Relaxed structures from a DFT study of F on Se's site in free-standing monolayer GeSe (puckered)

They can include metastable forms and reference structures, such as a clean host or a free molecule. Learned potentials proposed many of the starting structures, and made any amorphous part.

A slab (FGe50Se49, net moment 1 μB), relaxed in rev-vdW-DF2:
100
Lattice="19.7983 0 0 0 21.4263 0 0 0 19" pbc="T T F"
Se 1.965 2.636 7.755
Se 5.919 2.549 7.914
Se 5.967 11.15 7.932
Se 5.965 15.412 7.92
Se 9.908 2.549 8.033
Ge 3.94 4.345 7.957
Ge 7.915 4.297 8.033
Se 5.926 6.836 7.967
Se 9.889 6.814 7.982
Se 13.837 6.847 8.017
Se 1.964 6.869 7.97
Se 17.804 6.855 8.031
Ge 3.95 8.615 8.007
Ge 7.917 8.579 8.016
Ge 11.861 8.597 8.047
Se 1.973 11.14 7.961
Se 13.847 11.116 7.995
Se 17.797 11.135 8.001
Se 9.913 11.155 7.952
Ge 3.979 12.887 8.005
Ge 7.92 12.934 8.017
Ge 11.886 12.891 8.036
Se 1.966 15.408 8.001
Se 9.952 15.472 7.987
Se 13.925 15.517 8.049
Ge 7.946 17.184 8.039
Se 1.971 19.613 8.026
Se 5.934 19.678 8.003
Se 9.916 19.722 8.043
Ge 3.934 21.376 7.952
Ge 7.912 0.04 8.068
Ge 11.9 4.306 8.124
Ge 19.722 4.323 8.091
Ge 15.817 8.604 8.086
Ge 19.78 8.621 8.054
Ge 15.825 12.888 8.074
Ge 19.785 12.895 8.066
Se 17.796 15.393 8.062
Ge 19.792 17.142 8.129
Ge 3.956 17.182 8.094
Ge 11.916 17.266 8.112
Ge 11.92 0.053 8.164
Se 13.893 2.535 8.163
Ge 15.91 4.265 8.209
Ge 15.889 17.242 8.162
Se 13.937 19.766 8.152
Ge 15.92 0.175 8.374
Se 17.851 2.504 8.421
Se 18.105 20.018 8.417
Ge 0.373 21.107 9.464
Ge 1.744 1.987 10.147
Se 3.852 0.467 10.437
Ge 5.86 2.211 10.43
Ge 5.936 15.063 10.437
Se 3.894 4.641 10.488
Ge 5.871 6.418 10.483
Ge 1.984 6.49 10.495
Ge 9.846 6.467 10.508
Ge 13.804 6.544 10.546
Se 3.98 9.017 10.522
Se 7.915 8.995 10.524
Ge 13.827 10.741 10.517
Ge 1.998 10.767 10.48
Ge 5.945 10.769 10.456
Ge 9.861 10.77 10.47
Ge 17.817 10.755 10.521
Se 4.002 13.248 10.525
Se 7.941 13.29 10.534
Ge 2.007 14.987 10.517
Ge 9.912 15.052 10.499
Ge 5.928 19.276 10.524
Se 7.857 0.44 10.573
Ge 9.842 2.189 10.557
Se 7.862 4.686 10.55
Se 11.833 4.743 10.623
Se 0.047 4.759 10.59
Ge 17.829 6.515 10.559
Se 0.011 9.011 10.572
Se 11.828 8.999 10.563
Se 15.824 8.998 10.602
Se 0.003 13.238 10.59
Se 15.805 13.242 10.6
Se 11.897 13.295 10.556
Ge 13.862 15.047 10.557
Ge 17.802 14.977 10.568
Se 4.014 17.436 10.615
Se 7.907 17.545 10.57
Se 11.874 17.576 10.636
Ge 1.896 19.195 10.589
Ge 9.883 19.33 10.555
Ge 13.873 19.339 10.648
Se 11.824 0.423 10.683
Ge 13.769 2.212 10.696
Se 15.779 4.835 10.683
Se 0.027 17.396 10.675
Se 15.902 17.588 10.685
Se 15.712 0.457 10.881
Ge 17.945 19.258 10.854
Ge 17.648 2.258 11.026
F 18.896 0.865 11.245

A slab (FGe50Se49, charge -1), relaxed in rev-vdW-DF2:
100
Lattice="19.7983 0 0 0 21.4263 0 0 0 19" pbc="T T F"
Se 1.949 2.618 7.703
Se 5.935 6.845 7.828
Se 9.887 6.832 7.84
Se 1.949 6.851 7.843
Se 1.966 11.141 7.828
Se 5.941 11.136 7.777
Se 9.919 11.15 7.781
Se 5.97 15.406 7.836
Se 5.912 2.525 7.853
Se 9.9 2.522 7.945
Ge 3.91 4.321 7.854
Ge 7.902 4.267 7.917
Se 13.833 6.847 7.873
Se 17.796 6.859 7.904
Ge 3.952 8.597 7.873
Ge 7.917 8.598 7.871
Ge 11.853 8.605 7.891
Ge 15.811 8.606 7.948
Ge 19.774 8.611 7.926
Se 13.871 11.145 7.851
Se 17.802 11.154 7.877
Ge 3.969 12.877 7.889
Ge 7.927 12.906 7.876
Ge 11.903 12.918 7.918
Se 1.978 15.417 7.916
Se 9.938 15.456 7.864
Se 13.917 15.502 7.915
Ge 7.908 0.03 8.02
Ge 11.893 4.292 8.008
Ge 19.717 4.298 8.001
Ge 15.829 12.92 7.97
Ge 19.784 12.913 7.969
Se 17.813 15.408 7.982
Ge 7.95 17.175 7.964
Ge 11.92 17.239 8.024
Se 5.926 19.667 7.961
Se 9.917 19.714 7.976
Ge 3.908 21.353 7.956
Ge 11.942 0.02 8.104
Se 13.875 2.538 8.078
Ge 15.902 4.259 8.109
Ge 0.003 17.149 8.079
Ge 3.979 17.179 8.059
Se 1.966 19.575 8.14
Se 13.944 19.724 8.105
Ge 15.885 17.273 8.154
Ge 15.932 0.139 8.292
Se 18.119 20.048 8.276
Se 17.825 2.505 8.38
Ge 0.337 21.051 9.563
Ge 1.662 1.904 10.093
Ge 5.877 6.441 10.345
Ge 1.994 10.759 10.343
Ge 5.95 10.759 10.3
Ge 9.875 10.8 10.301
Ge 5.964 15.011 10.347
Se 3.858 0.468 10.42
Ge 5.848 2.21 10.371
Se 3.913 4.674 10.373
Se 7.871 4.705 10.422
Ge 1.982 6.491 10.368
Ge 9.839 6.484 10.364
Ge 17.822 6.532 10.433
Ge 13.782 6.574 10.4
Se 0.002 9.012 10.442
Se 3.976 9.007 10.385
Se 7.923 9.012 10.376
Se 11.835 9.019 10.402
Ge 13.822 10.76 10.368
Ge 17.815 10.762 10.39
Se 4.006 13.214 10.414
Se 7.954 13.226 10.391
Se 11.905 13.282 10.426
Ge 2.034 14.954 10.42
Ge 9.931 14.999 10.375
Ge 13.914 15.122 10.436
Se 7.861 0.431 10.52
Ge 9.85 2.178 10.471
Se 0.031 4.773 10.491
Se 11.822 4.765 10.497
Se 15.819 9.011 10.462
Se 0.017 13.225 10.493
Se 15.811 13.255 10.495
Ge 17.792 14.982 10.479
Se 7.932 17.521 10.495
Ge 5.953 19.239 10.476
Ge 9.897 19.3 10.481
Se 11.823 0.42 10.61
Ge 13.771 2.202 10.608
Se 15.75 4.879 10.569
Se 0.063 17.347 10.631
Se 4.092 17.366 10.579
Se 11.856 17.519 10.55
Se 15.849 17.487 10.646
Ge 13.919 19.218 10.604
Ge 1.969 19.085 10.665
Se 15.712 0.464 10.79
Ge 18.339 19.436 10.751
Ge 17.575 2.328 10.976
F 18.877 1.011 11.297

A slab (FGe50Se49, charge -2, net moment 1 μB), relaxed in rev-vdW-DF2:
100
Lattice="19.7983 0 0 0 21.4263 0 0 0 19" pbc="T T F"
Se 5.906 11.079 7.631
Se 9.89 11.126 7.599
Se 13.898 11.181 7.642
Se 13.788 15.333 7.604
Se 5.917 15.424 7.626
Se 9.844 15.354 7.625
Se 5.957 2.596 7.742
Se 9.927 2.58 7.749
Se 1.949 6.819 7.744
Se 13.884 6.849 7.692
Se 5.955 6.865 7.703
Se 9.935 6.856 7.689
Ge 11.9 8.622 7.718
Se 1.966 11.129 7.661
Se 17.83 11.166 7.667
Ge 7.917 12.844 7.702
Ge 0.009 12.923 7.747
Ge 3.961 12.86 7.721
Ge 11.951 12.996 7.748
Ge 15.844 12.951 7.728
Se 2.016 15.427 7.682
Se 17.866 15.476 7.655
Ge 7.917 17.147 7.732
Ge 11.874 17.072 7.723
Se 17.71 19.502 7.673
Se 5.946 19.698 7.725
Se 9.895 19.715 7.721
Ge 3.949 0.021 7.812
Ge 7.92 0.049 7.8
Ge 11.893 0.023 7.83
Se 13.92 2.527 7.846
Se 2.027 2.594 7.775
Ge 7.926 4.34 7.787
Ge 11.953 4.309 7.818
Ge 3.928 4.356 7.796
Se 17.814 6.845 7.761
Ge 3.949 8.58 7.763
Ge 7.952 8.638 7.752
Ge 15.858 8.609 7.767
Ge 19.788 8.583 7.784
Ge 0.037 17.21 7.776
Ge 3.966 17.223 7.816
Ge 15.992 17.404 7.802
Se 13.813 19.65 7.764
Ge 16.038 4.115 7.948
Ge 19.759 4.184 7.929
Se 1.901 19.818 7.867
Ge 15.862 21.328 7.871
Se 17.963 2.316 8.328
Ge 0.347 21.339 9.37
Ge 9.93 10.846 10.109
Ge 5.914 15.039 10.142
Ge 13.952 15.189 10.114
Ge 18.269 19.628 10.137
Ge 1.852 1.856 10.215
Ge 5.932 6.5 10.221
Ge 9.911 6.504 10.208
Ge 13.851 6.54 10.21
Se 11.893 9.056 10.224
Ge 5.958 10.742 10.156
Ge 1.98 10.771 10.181
Ge 13.85 10.817 10.159
Ge 17.819 10.801 10.182
Se 3.968 13.249 10.237
Se 7.876 13.221 10.216
Se 15.861 13.326 10.239
Ge 2.011 15.036 10.187
Ge 9.892 14.953 10.151
Ge 17.811 15.085 10.163
Ge 5.957 19.262 10.235
Ge 9.9 19.251 10.218
Se 4.031 0.42 10.312
Se 7.93 0.431 10.31
Se 11.849 0.392 10.345
Ge 13.863 2.083 10.349
Ge 5.947 2.211 10.252
Ge 9.906 2.185 10.26
Se 3.971 4.725 10.305
Se 11.89 4.748 10.312
Se 7.937 4.753 10.294
Ge 1.991 6.477 10.271
Ge 17.845 6.499 10.288
Se 3.946 9.006 10.272
Se 7.937 9.013 10.256
Se 19.789 9.032 10.29
Se 15.836 9.052 10.271
Se 11.853 13.244 10.26
Se 0.014 13.295 10.257
Se 11.81 17.437 10.254
Se 15.783 17.439 10.312
Se 0.038 17.499 10.304
Se 4.041 17.477 10.332
Se 7.929 17.504 10.254
Ge 13.851 19.15 10.273
Se 15.751 0.263 10.423
Se 0.018 4.752 10.399
Se 15.798 4.818 10.375
Ge 1.899 19.299 10.356
Ge 17.548 2.161 10.889
F 18.909 0.976 11.401
